{"compound": "Bi2Te2Se", "space_group": "R3m", "system": "-0.8% uniaxial strain along [1-100]", "method": "PBE+D3(BJ)", "average electron effective mass [m_0]": 0.10}
{"compound": "ZrP2S6", "space_group": "Fdd2", "method": "PBE", "average electron effective mass [m_0]": 1.62}
{"compound": "Si2GeN4", "space_group": "P21/m", "system": "-2% uniaxial strain along [100]", "method": "GFN1-xTB (tight binding)", "average electron effective mass [m_0]": 0.95}
{"compound": "lithium copper sulfide LiCuS", "space_group": "P63/mmc", "system": "(0001) in-plane biaxial strain of +2%", "method": "PBEsol", "average electron effective mass [m_0]": 0.13}
{"compound": "Ag3PS4", "space_group": "Pmn21", "system": "(001) in-plane biaxial strain of +1.2%", "method": "LDA", "average electron effective mass [m_0]": 0.22}
{"compound": "Hf2SSe3", "space_group": "P-3m1", "system": "ordered P-3m1 structure with 25% unlike-atom pairs", "method": "PBEsol", "remark": "doubtful: the gap is so narrow that the bands may be inverted", "average electron effective mass [m_0]": 0.41}
{"compound": "ZnAl2Se4", "space_group": "I-4", "method": "PBE", "average electron effective mass [m_0]": 0.18}
{"compound": "tin platinum sulfide SnPt2S6", "space_group": "P-31m", "system": "(0001)-plane biaxial strain: +2%, cell clamped out of plane", "method": "LDA", "average electron effective mass [m_0]": 0.69}
{"compound": "Ge2Si", "space_group": "P3m1", "method": "LDA", "remark": "doubtful: the k-points may have missed a band edge, or a crossing of bands", "average electron effective mass [m_0]": 0.30}
{"compound": "HfTiS4", "space_group": "P-4m2", "method": "PBE", "remark": "doubtful: the gap is so narrow that the bands may be inverted", "average electron effective mass [m_0]": 0.14}
{"compound": "AlB2N6Sc3", "space_group": "Cm", "method": "PBE", "average electron effective mass [m_0]": 1.84}
{"compound": "aluminum tantalum oxide AlTaO4", "space_group": "Pbcn", "method": "PBEsol", "remark": "doubtful", "average electron effective mass [m_0]": 0.86}